Calculations on subsurface interstitial H under the Co/Si-terminated CoSi(100) surface (the most weakly bound atom of an adsorbed layer of 10.3 H atoms/nm² (8 per cell), with the others left on the surface, most stable site 2.15 to 4.3 Å deep) with RPBE on rescaled rev-vdW-DF2 geometries (remark: the same calculation in rev-vdW-DF2 missed its lab check on pure metals; metastable, as a structure with two adatoms bonded lies lower; reference state: metastable, as a structure with two adatoms bonded lies lower) yield an energy relative to H on the surface of 1.05 eV. With LAK on r²SCAN geometries, we obtain for an O atom (bonded to 3 In and 1 Zn; 3.18 Å from the defect) at an O vacancy (charge +2; the missing O was bonded to 3 In and 1 Zn; nearest metals In at 2.2 Å, In at 2.6 Å, Zn at 2.7 Å, In at 2.7 Å and In at 3.3 Å) in a-InGaZnO (In:Ga:Zn = 2:1:1) (remark: such values missed their lab check; a learned potential made the glass; includes a lasting rearrangement of the glass) a quadrupole coupling C_Q of ¹⁷O of 2.64 MHz. With optB86b-vdW on r²SCAN geometries, we obtain for the Ni_Al defect in Al2Cu in I4/mcm (remark: not checked against measurements) a solution energy (against bulk Ni and bulk Al) of 0.30 eV. Calculations on the polar Pca2₁ phase of ZrO2 with 6.25 cat.% Y and 6.25 cat.% Nb (film constrained in plane to the (001) net of the polar phase, biaxially strained by 0%, own lowest-energy orientation, alloy modeled by one Zr28Y2Nb2O64 SQS) with DFT (LDA) (remark: not checked against measurements) yield an energy relative to the polar Pca21 film of 0.0 meV per formula unit. With scalar-relativistic r²SCAN, we obtain for an isolated pair of neutral Ni and Cu atoms (lowest electronic state found, relative to the separate atoms) (remark: not checked against measurements) an interaction energy (0.6 Å apart) of 653.7 eV, an interaction energy (0.7 Å apart) of 379.8 eV, an interaction energy (0.8 Å apart) of 228.4 eV, an interaction energy (0.9 Å apart) of 137.2 eV, an interaction energy (1 Å apart) of 81.80 eV and an interaction energy (1.1 Å apart) of 48.77 eV. Calculations on the vapor-phase conversion of TaBr5 and SiCl3 into TaBr4 and SiBrCl3 by an abstraction mechanism with PW6B95-D3(BJ)//ωB97X-D3(BJ) (remark: the same calculation in ωB97M-V missed its lab check on transition metals' reaction enthalpies; strong spin-orbit coupling is left out) yield a reaction enthalpy at 298 K of -101.7 kJ/mol. Calculations on one Zn atom on free-standing pristine monolayer 1T-TiS2 with HSE06+rVV10 on r²SCAN+rVV10 geometries (remark: the same calculation in r2SCAN+rVV10 missed its lab check) yield a binding energy (at its deepest site, against the free atom, positive if bound) of 0.70 eV and an energy relative to the free atom (at the transition state for passing through) of 1.39 eV. With optB88-vdW//rev-vdW-DF2, we obtain for CH2OH(ads) → CH2(ads) + OH(ads) on NbSi2(10-12) with Si termination (remark: the same calculation in rev-vdW-DF2 missed its lab check) an activation barrier from the adsorbed reactant of 0.79 eV.